Calculated properties

Formula & System & Theory & Remark & Result \\
\hline
interstitial F in amorphous In-Ga-Zn oxide (In:Ga:Zn = 1:3:6) & charge -1, as a fluoride ion, with F bonded to Ga at 1.99 Å, Zn at 2.00 Å & r2SCAN meta-GGA & a learned potential made the glass & harmonic wavenumber of the highest localised defect vibration (host immobilised) 396 cm-1; Bader charge on that F atom -0.80 e \\
N on O's site in amorphous In-Ga-Zn oxide (In:Ga:Zn = 2:2:1) & charge -1, as a nitride ion, with N bonded to Ga at 1.82 Å, In at 2.05 Å, In at 2.06 Å & r2SCAN meta-GGA & a learned potential made the glass & harmonic wavenumber of the highest localised defect vibration (host immobilised) 788 cm-1; Bader charge on that N atom -1.51 e \\
interstitial chlorine in amorphous indium gallium zinc oxide (In:Ga:Zn = 3:2:1) & charge -1, as a chloride ion, with Cl bonded to Ga at 2.44 Å, In at 2.55 Å, In at 2.69 Å & r2SCAN meta-GGA & a learned potential made the glass & harmonic wavenumber of the highest localised defect vibration (host immobilised) 305 cm-1; Bader charge on that Cl atom -0.67 e \\
a-In-Zn-O (In:Zn = 1:1) containing an O_i defect & charge -2, as an oxide ion, with O bonded to In at 2.06 Å, In at 2.08 Å, In at 2.10 Å & r2SCAN meta-GGA & a learned potential made the glass & harmonic wavenumber of the highest localised defect vibration (host immobilised) 619 cm-1; Bader charge on that O atom -1.25 e \\